B3LYP-D4/C-PCM predicts that the first transition state in the aqueous cleavage of the Si-O bond of Si(NH2)3-OSiH3 (a cluster model of silicon oxynitride) by HF with HCl (3 further explicit waters, etchant at 1 mol/L, its parts already together, associative path; at this point: Si-F forms) has a d(Si–O) for the bond to the leaving group of 1.607 Å, an absolute value of the imaginary frequency of 82 cm⁻¹, a bond-forming Si–F distance of 2.648 Å and a forming bond–leaving group bond angle of 169 °.
DFT (r2SCAN) predicts that an In atom (with a share of the trapped electrons; neighbours O at 2.05, 2.14, 2.34 and 2.41 Å; nearest metal Ga at 2.78 Å; 1.84 Å from the defect) at an O vacancy (charge 0; the missing O was bonded to 3 In and 1 Ga; nearest metals Ga at 1.6 Å, In at 1.8 Å, In at 2.6 Å, In at 2.7 Å and Ga at 3.2 Å) in amorphous 1:4:1 indium-gallium-zinc oxide (remark: not checked against measurements; a learned potential made the glass; with the core hole its sign may differ) has an In 1s binding energy shift without final-state effects, relative to the In average in the defect-free film of 0.59 eV and an initial-state In 1s core-level binding energy shift relative to the same atom in the defect-free structure of 0.17 eV.
r2SCAN molecular dynamics gives the recoil ejection of HfCl4 from the surface of initially bare amorphous HfO2, then modified (O replaced by 2 Cl: 2.5 per nm²) (kick along the outward normal to the group HfCl4 as a whole with ligands that it shared with its neighbours, which has 2 Hf-O and 4 Cl-Hf bonds to the surface and whose Hf lies 2.38 Å below the highest atom, 1.19 nm² cell at 0 K, one trajectory after a recoil of 12.88 eV) (remark: may be off, as the trajectory didn't conserve energy well; a learned potential made the glass) a F_restoring on HfCl₄ at t = 287.03 fs of 0.16 eV/Å.
HSE06 on r2SCAN geometries predicts that a Ga atom (bonded to 4 O; 3.65 Å from the defect) at an O vacancy (charge 0; the missing O was bonded to 2 Ga and 1 Zn; nearest metals Ga at 1.5 Å, Zn at 1.8 Å, In at 2.5 Å, Ga at 3.0 Å and Zn at 3.2 Å) in amorphous 2:3:1 indium-gallium-zinc oxide (remark: such values missed their lab check; a learned potential made the glass) has a ⁷¹Ga quadrupole coupling constant (C_Q) of -12.0 MHz.
PBEsol with a finer k-mesh on r2SCAN+rVV10 geometries predicts that a shorted capacitor of polar (Pca21) Hf0.5Zr0.5O2 (001) between Si-ended CoSi2(001) electrodes (8 cation planes thick, ordered alloy, fluorite-type CoSi2 strained to fit the film, abrupt single-domain model, polarization counted from cubic fluorite, with 1 O added for each outermost cation at its top interface, at the bottom electrode) (remark: the same calculation in r2SCAN+rVV10 missed its lab check; the electrode is strained by up to 5.1%; an electrode reconstructed; includes any change in the interface's bonding) has a change in electron Schottky barrier height on polarization reversal (P away from minus toward the electrode) of -0.08 eV.
r2SCAN + T-matrix and Boltzmann transport predicts that gallium-site tungsten in β-gallium oxide (octahedral Ga site, charge state +2, 1 unpaired electron, no phonon–free-carrier scattering, 1×10²⁰ cm⁻³, direction-averaged) (remark: this method missed its lab check on dopants that give free carriers; the defect's scattering is probably a little low; leaves out scattering by the defect's spin or reorientation; probably a little high, from the phonon mesh) has a suppression of the phonon thermal conductivity at room temperature of 23 % and an increase in thermal resistivity at room temperature of 16 m K/kW.
harmonic transition-state theory on optB88-vdW//rev-vdW-DF2 predicts that the elementary step CH₃CH(CH₃)OH* → CH₃CH(CH₃)O* + H* on F-covered Rh(111) with 9.9 preadsorbed F atoms per nm² (surface cell area 1.01 nm²) (remark: the same calculation in rev-vdW-DF2 missed its lab check on clean surfaces' barriers; any barrier to entering the layer is left out; may be too fast, as any rise to the separated fragments isn't counted) has a log10 of the probability of reaction per impinging gas molecule at 300 °C, provided the layer does not block it of -3.6.
r2SCAN+rVV10 on rev-vdW-DF2 geometries gives an ordered monolayer of the carboxylic acid C13H10O2 (R-COOH → RCOO* + H*, R = biphenyl-4-yl, H* on a surface anion) on bare rutile TiO2(110) (2.61 molecules per nm², 1 per cell) (remark: not checked against measurements; sensitive to the slab's thickness) an energy change per molecule on reaction of the gas with the uncoated surface (negative if energy is released) of -2.47 eV.
LAK on r2SCAN geometries predicts that an O atom (bonded to 1 In, 1 Ga and 2 Zn at 1.86 to 2.21 Å) in amorphous 1:3:6 indium-gallium-zinc oxide (melt-quench model no. 6, without defects) (remark: such values missed their lab check; a learned potential made the glass) has a ¹⁷O C_Q of 1.44 MHz.
optB86b-vdW on r2SCAN geometries predicts that ruthenium-site sodium in RuTi (Pm3̄m) (rich limits from the elemental reference phases or the onset of spontaneous vacancy formation, neglecting secondary compound phases) (remark: not checked against measurements) has a dissolution energy of Na from bulk Na (Ru-rich) of 4.02 eV and a dissolution energy of Na from bulk Na (Ti-rich) of 2.49 eV.
CCSD(T)//ωB97X-D3(BJ) predicts that gaseous Fe(NO)2 (name: dinitrosyliron) (remark: not checked against measurements) has an IE_v of 8.14 eV.
r2SCAN+rVV10 predicts that a (001)-oriented ferroelectric PbZr₀.₅Ti₀.₅O₃ film (P4mm) sandwiched between short-circuited cobalt-terminated CoAl(001) electrodes (17 cation planes thick, ending in PbO, ordered alloy, CsCl-type CoAl strained to fit the film, abrupt single-domain model, at the interface that the polarization points away from) (remark: not checked against measurements) has an out-of-plane separation Δz between the film's outermost cations and the electrode's terminating plane of 2.38 Å, an out-of-plane buckling of the electrode's atomic layer adjacent to the film of 0.22 Å, a net Bader charge on the half of the electrode adjacent to the interface of 1.98 e/nm², an average atoms-in-molecules (AIM) charge q(O) of the film's outermost oxygen of -1.15 e and a maximum O–cation rumpling at the film's termination (positive for O outward) of 0.54 Å.